Computed values

TaBSe (R-3m) / r²SCAN / average DOS within approximately ±0.2 eV of the Fermi level 0.170 states/eV per atom
Pd4NiAu (P4/mmm) / LDA (VWN) / average DOS within approximately ±0.2 eV of the Fermi level 1.350 states/eV per atom / spin polarisation near the Fermi level -37.90 % / largest single-site spin moment (m_max) 0.870 μ_B
NiV (Pm-3m) / vdW-DF2 / average DOS within approximately ±0.2 eV of the Fermi level 1.763 states/eV per atom / mean carrier speed at the Fermi energy 2.534 10⁵ m/s / spin polarisation near the Fermi level 3.09 % / largest single-site spin moment (m_max) 0.810 μ_B
B2 CoGa (Pm-3m), [001]–[110] shear strain: +4.5% / AM05 / average DOS within approximately ±0.2 eV of the Fermi level 0.696 states/eV per atom / mean carrier speed at the Fermi energy 2.691 10⁵ m/s / strain-induced change in total energy 9.528 meV per atom / σ_shear 5.932 GPa
Ca2Sb (P4/nmm), cell parameters taken from Y2Sb / optB88-vdW / average DOS within approximately ±0.2 eV of the Fermi level 1.142 states/eV per atom
ordered YP0.5Sb0.5 (P4/mmm) / TM / average DOS within approximately ±0.2 eV of the Fermi level 0.106 states/eV per atom
BaVNiAs2 (I-4m2), cell parameters taken from BaVNiP2 / PBEsol+SOC / average DOS within approximately ±0.2 eV of the Fermi level 0.523 states/eV per atom / largest single-site spin moment (m_max) 1.057 μ_B / largest single-atom μ_orb (magnitude) 0.008 μ_B
HfTiN (P4/nmm) / LAK / average DOS within approximately ±0.2 eV of the Fermi level 0.508 states/eV per atom
PtCu2Zn3 (P4/mmm), cell parameters taken from PtAu2Zn3 / DFT-LDA / average DOS within approximately ±0.2 eV of the Fermi level 0.292 states/eV per atom
SrAgSi (I-4m2) / HSE / average DOS within approximately ±0.2 eV of the Fermi level 0.563 states/eV per atom
HfPtGe (P63mc) / GGA-PBEsol / average DOS within approximately ±0.2 eV of the Fermi level 0.243 states/eV per atom / isotropic shear modulus μ (Hill approximation) 64.66 GPa / Young's modulus (Voigt–Reuss–Hill average) 170.7 GPa / structural energy difference relative to the F-43m form 63.06 meV per atom / ν_VRH 0.320 / aggregate compressional wave velocity VP 4.137 km/s
Ti4TaRu3Al2 (P4mm) / HISS / average DOS within approximately ±0.2 eV of the Fermi level 0.745 states/eV per atom
Ni2C (I4/mcm) / OFR2 / average DOS within approximately ±0.2 eV of the Fermi level 0.400 states/eV per atom
TiMoGe2Si2 (Amm2), +2% uniaxial strain along [001] / r²SCAN / average DOS within approximately ±0.2 eV of the Fermi level 0.401 states/eV per atom / strain-induced change in total energy 5.373 meV per atom / uniaxial stress σ (positive in tension) 5.909 GPa
theta-Al2Cu (I4/mcm) / TM / average DOS within approximately ±0.2 eV of the Fermi level 0.336 states/eV per atom
MgSc2Ga (P4/mmm) / LAK / average DOS within approximately ±0.2 eV of the Fermi level 0.833 states/eV per atom / mean carrier speed at the Fermi energy 3.086 10⁵ m/s
MnCo (P-6m2) / r²SCAN / average DOS within approximately ±0.2 eV of the Fermi level 1.292 states/eV per atom / mean carrier speed at the Fermi energy 3.197 10⁵ m/s / isotropic shear modulus μ (Hill approximation) 148.9 GPa / Young's modulus (Voigt–Reuss–Hill average) 383.8 GPa / second-order elastic constant C11 492.0 GPa / second-order elastic constant C12 245.0 GPa
TaBrCl (P3m1) / r2SCAN+rVV10 / average DOS within approximately ±0.2 eV of the Fermi level 0.377 states/eV per atom / mean carrier speed at the Fermi energy 5.837 10⁵ m/s
WMo2 (Fd-3m), cell parameters taken from WCr2 / HSE / average DOS within approximately ±0.2 eV of the Fermi level 0.683 states/eV per atom
Pb2GeSSe5 (P3m1) / r2SCAN+rVV10 / average DOS within approximately ±0.2 eV of the Fermi level 0.468 states/eV per atom
Ti2VC (P63/mmc) / HSE / average DOS within approximately ±0.2 eV of the Fermi level 0.710 states/eV per atom
Mg3Rh2PdIn3 (P-62m) / DFT-LDA / average DOS within approximately ±0.2 eV of the Fermi level 0.440 states/eV per atom
B3AlAsSb3 (R3m) / TM / average DOS within approximately ±0.2 eV of the Fermi level 0.213 states/eV per atom
Cu7Sn (Fm-3m) / GGA-PBEsol / average DOS within approximately ±0.2 eV of the Fermi level 0.304 states/eV per atom
Ta2W3Ru2 (R-3m) / optB88-vdW / average DOS within approximately ±0.2 eV of the Fermi level 0.850 states/eV per atom
LaYPtCu (Amm2), cell parameters taken from LaYPtPd / HSE / average DOS within approximately ±0.2 eV of the Fermi level 0.612 states/eV per atom / mean carrier speed at the Fermi energy 4.609 10⁵ m/s
ordered Zn2PdGa0.5Al0.5 (P-6m2) / LAK / average DOS within approximately ±0.2 eV of the Fermi level 0.221 states/eV per atom
Hg2Mn3S2Te3 (R3m), cell parameters taken from Hg2Zn3S2Te3 / GGA-PBEsol / average DOS within approximately ±0.2 eV of the Fermi level 0.371 states/eV per atom / spin polarisation near the Fermi level -46.86 % / largest single-site spin moment (m_max) 4.304 μ_B
TaMo5 (P-3m1) / AM05 / average DOS within approximately ±0.2 eV of the Fermi level 0.526 states/eV per atom
C49 HfSi2 (Cmcm), (010)-plane biaxial strain: +1.5%, cell clamped out of plane / r2SCAN+rVV10+SOC / average DOS within approximately ±0.2 eV of the Fermi level 0.241 states/eV per atom / strain-induced change in total energy 8.214 meV per atom / average in-plane stress (tensile positive) 5.313 GPa
BaZn2Sb (P4mm) / GGA-PBEsol / average DOS within approximately ±0.2 eV of the Fermi level 0.534 states/eV per atom / mean carrier speed at the Fermi energy 4.098 10⁵ m/s / Drude plasma energy ħω_p averaged over directions 3.237 eV / ab-plane unscreened plasma frequency 3.229 eV / c-axis unscreened plasma energy 3.253 eV / directionally averaged resistivity–mean free path product 23.17 10⁻¹⁶ Ω m²
Ir2Ag3 (R-3m) / HSE12s / average DOS within approximately ±0.2 eV of the Fermi level 0.609 states/eV per atom / isotropic shear modulus μ (Hill approximation) 64.71 GPa / Young's modulus (Voigt–Reuss–Hill average) 173.7 GPa / second-order elastic constant C11 347.7 GPa / second-order elastic constant C12 158.0 GPa / second-order elastic constant C13 100.3 GPa